Computed values

At the r2SCAN+rVV10 level, CsInI2 [P21/m] shows a formation energy of -1.13 eV per atom.
According to r2SCAN, FeCdO₃ [Pnma, no. 62] (remark: the magnetic order is undecided) has a largest atomic moment of 3.19 μB, a magnetisation of 0.00 T, a size of the spin polarisation at Fermi level of 0.00 % and a lead of parallel spins over the best other order of -1 meV per magnetic atom.
At the r2SCAN+rVV10 level, GeI2 [R-3m] shows a density of 5.04 g/cm³, an energy above competing phases of -36 meV/atom and a cohesive energy of 2.61 eV/atom. When GeI2 (P-3m1) is measured, the cohesive energy is 2.31 eV per atom (heats of formation).
According to r2SCAN+rVV10, InHoTe₂ [R3̄m, no. 166] has a density of 6.76 g/cm³ and an energy above competing phases of 21 meV/atom.
At the r2SCAN level, rutile HfO2 [P42/mnm] shows a formation energy of -3.76 eV per atom. In experiments on HfO2 (phase not stated), the formation enthalpy is -1118 kJ/mol.
According to r2SCAN, SrNbO3 [Pnma] has an elongation of the equilibrium shape of 1, a flatness of the equilibrium shape of 1.043, a share of the equilibrium shape on its main form of face of 16 %, a mean surface energy of the equilibrium shape of 1.42 J/m², a formation energy of a 5 nm particle of -2.951 eV per atom and a sphericity of the equilibrium shape of 0.96.
According to r2SCAN, InBiTe [Pnma, no. 62] has a density of 6.91 g/cm³, an energy above competing phases of -8 meV/atom and a cohesive energy of 2.64 eV/atom.
At the r2SCAN level, Ni₆Lu₃Si₂ [Im3̄m, no. 229] shows a volume of 14.4 Å³ per atom.
At the an optimally tuned hybrid (PBE-based) level, Zn₂K₂O₃ [P2₁/c, no. 14] shows a tuned share of exact exchange at short range of 27.6 % and a spread of the Wannier function that it's tuned on of 1.13 Å².
According to HSE06, Sb₂O₅Se [Aem2, no. 39] has a calculated band gap of 3.74 eV.
At the r2SCAN level, Cu13Ge2 [C2/m] shows a bulk modulus of 154 GPa.
According to r2SCAN, Ir₃Mg₅O₁₂ [P6̄2m, no. 189] (remark: the magnetic order is undecided) has a largest atomic moment of 0.74 μB, a magnetisation of 0.10 T, a size of the spin polarisation at Fermi level of 46 % and a lead of parallel spins over the best other order of -8 meV per magnetic atom.
At the r2SCAN level, Lu₂Ge₂O₇(110) [C2/m, no. 12] shows a semilocal electron affinity of 2.95 eV and a semilocal ionisation energy of 7.45 eV.
At the DD-RSH-CAM with spin-orbit coupling level, LaCO [C2/m] shows a calculated excess of the least direct gap over the band gap by DD-RSH-CAM of 0.00 eV.
According to r2SCAN, WCdMg₂O₆ [R3, no. 146] has a volume of 11.3 Å³ per atom.
At the r2SCAN+rVV10 level, Nb₃S₅ [P1, no. 1] shows a volume of 18.1 Å³ per atom.
According to r2SCAN+rVV10, SnSr₂O₄ [Pbam, no. 55] has a shear modulus of 59 GPa and a Young's modulus of 151 GPa.
According to r2SCAN+rVV10, Sc₂GeTe₄ [R3̄m, no. 166] has a bulk modulus of 34 GPa.
According to r2SCAN+rVV10, 2H-ZnSe has a flatness of the equilibrium shape of 1 and a mean surface energy of the equilibrium shape of 0.60 J/m². In the lab, ZnSe (F-43m) shows a surface energy of 0.6 J/m² ((110) face, fracture energy, fracture experiments).
According to r2SCAN, Pt₆MnSb [Fm3̄m, no. 225] (remark: with most of the surface rearranged) has a mean surface energy of the equilibrium shape of 1.50 J/m², a flatness of the equilibrium shape of 1, an elongation of the equilibrium shape of 1, a sphericity of the equilibrium shape of 0.96 and a formation energy of a 5 nm particle of -0.164 eV per atom.
At the r2SCAN level, the Fᵢ defect in alpha-Pd₃Mg shows a binding energy of one added F atom of 1.01 eV, a volume that one added F atom takes up of 13.2 Å³ and a change of the cell's net moment with one F atom added of 2.75 μB.
At the r2SCAN level, Gd₅Si₂BO₁₃ [Pm, no. 6] shows a density of 6.88 g/cm³, an energy above competing phases of 6 meV/atom and a cohesive energy of 6.96 eV/atom.
According to r2SCAN, the (12-1) surface of BaTi5O11 [P21/c] has a surface energy of 0.96 J/m².
At the r2SCAN+rVV10 level, Tc₂HfSb(210) [Fm3̄m, no. 225] shows a work function of 3.99 eV.